First-principles data

- Sc1 Se2 Tl1 (space group R-3m): r2SCAN+rVV10 conduction-band effective mass 1.10 mₑ